Simulation summary

vanadium sulfide VS (#63); PET-OMat-S (machine-learned potential); formation enthalpy: -0.88 eV per atom [experiment: VS (phase not stated): formation enthalpy -188 kJ/mol (298 K)]
Bi2FeAlO6 (R3); SCAN (remark: not the ground state; doubtful: it includes the strain energy of another functional's geometry); formation enthalpy: -1.83 eV per atom
niobium tungsten molybdenum sulfide Nb2W2MoS10, two-dimensional (2D) nanosheet; r²SCAN; formation enthalpy: -1.04 eV per atom
V4Ni4SnSi3 (P-43m); MACE-MPA-0 (machine-learned potential); formation enthalpy: -0.22 eV per atom
Zr3Mn3Bi2 intermetallic (#155), spins ferromagnetic; r²SCAN (remark: doubtful: it includes the strain energy of another functional's geometry); formation enthalpy: -0.01 eV per atom
Cu2NCl (#5); PBE (remark: doubtful: it includes the strain energy of another functional's geometry); formation enthalpy: 0.39 eV per atom
InGaBiBr (P63mc); SevenNet-l3i5 (machine-learned potential) (remark: doubtful: it includes the strain energy of another functional's geometry); formation enthalpy: -0.13 eV per atom
Au3Sb (Pmmn); PET-OMat-S (machine-learned potential) (remark: doubtful: it relaxed to a cell whose proportions differ from the given one's by over 8%); formation enthalpy: 0.02 eV per atom
In2GaAlO6 (R3); PBE; formation enthalpy: -1.91 eV per atom
sodium iridium oxide Na4IrO4 (#87); revPBE (remark: doubtful: it includes the strain energy of another functional's geometry); formation enthalpy: -1.17 eV per atom
niobium rhenium sulfide NbReS4 (#187); rev-vdW-DF2; formation enthalpy: -0.83 eV per atom
CdHg4Te5 (I-4m2); PBEsol; formation enthalpy: -0.17 eV per atom
lead hafnium titanium oxide Pb2HfTiO6 (#123); PBEsol; formation enthalpy: -2.52 eV per atom
yttrium niobium selenide YNbSe4 (#115); PBEsol; formation enthalpy: -0.92 eV per atom
Gd3Ru2IrGa8 intermetallic (#71); PBE+U; formation enthalpy: -0.55 eV per atom
Al2PAs (#160); PET-OMAD-S (machine-learned potential); formation enthalpy: -0.49 eV per atom